Computed values

According to HSE06+D3(BJ), niobium(IV) sulfide (P63/mmc) (uniaxial strain ε = -1% along [11-20]) has a computed band gap of 0.00 eV. In the lab, unstrained NbS2 (phase not stated) shows a band gap of 0 eV (a metal, no gap).
At the rVV10 level, ordered Hf0.2Ti0.8S2 (P-3m1) (biaxially strained by -3% in the (0001) plane) shows a computed band gap of 0.00 eV.
At the DFT-HSE06 level, MgLi8 (I4/mmm) shows a computed band gap of 0.00 eV.
According to DFT-HSE06, CuMn2Se4 (Fd-3m) (spins up-up-down-down) has a computed band gap of 0.00 eV.
According to r²SCAN+D4, ZnSb2 (P-3m1) has a computed band gap of 0.00 eV.
According to DFT-PBEsol, Pt7Pb (Fm-3m) (+1% biaxial strain in the (110) plane) has a computed band gap of 0.00 eV.
According to DFT (LDA), Cu2ZnO4 (I41/a) (biaxially strained by -2.4% in the (001) plane) has a computed band gap of 0.50 eV.
At the DFT-HSE06 level, In3Ag2Co2Sb3 (P3m1) (uniaxial strain ε = -3.6% along [1-100]) shows a computed band gap of 0.00 eV.
At the BLYP level, Ba2Mg6SnSi2 (Cm) shows a computed band gap of 0.00 eV.
At the WC level, Cd2Sn2AsSb3 (C2) (biaxially strained by -2.25% in the (100) plane) shows a computed band gap of 0.00 eV.
According to HSE06+D3(BJ), V5Se2 (I4/mmm) (+1.5% shear deformation between [100] and [001]) has a computed band gap of 0.00 eV.
According to DFT-HSE06, ThRhSb (F-43m) has a computed band gap of 1.22 eV.
According to DFT-HSE06, K3InF6 (I4/m) has a computed band gap of 7.48 eV.
According to HSE06+D3(BJ), MoSe2 (P-3m1) has a computed band gap of 0.00 eV. Experiment gives MoSe2 (2H, P63/mmc) a band gap of 1.1 eV (indirect).
According to DFT (LDA), CH4N2O (P4/nmm) has a computed band gap of 4.92 eV.
At the DFT-HSE06 level, Y4Au3Zn (P4/mmm) (biaxially strained by -2% in the (001) plane) shows a computed band gap of 0.00 eV.
At the PBE0 level, beta-BaCu2S2 (+5.4% shear deformation between [001] and [100]) shows a computed band gap of 1.56 eV. Experiment gives unstrained BaCu2S2 (phase not stated) a band gap of 2.3 eV.
At the DFT (LDA) level, Co3Al2Si (P4/mmm) (ferromagnetic order) shows a computed band gap of 0.00 eV.
According to rVV10, C14H10Sb4 (P-1) has a computed band gap of 0.00 eV.
At the DFT (LDA) level, PdTeSe (Pmn21) shows a computed band gap of 0.00 eV.
According to DFT-HSE06, CdIn2SiO6 (R3) (uniaxial ε_[0001] = +4.5%, ε⊥ = 0) has a computed band gap of 2.67 eV.
At the DFT-PBEsol level, Pt2Al3 (P-3m1) (uniaxial strain ε = -2.4% along [0001]) shows a computed band gap of 0.00 eV.
According to PBEsol+SOC, Sc6MnGeN (F-43m) has a computed band gap of 0.00 eV.
At the DFT-HSE06 level, Y3Tl (Pm-3m) (biaxially strained by +1.5% in the (111) plane) shows a computed band gap of 0.00 eV.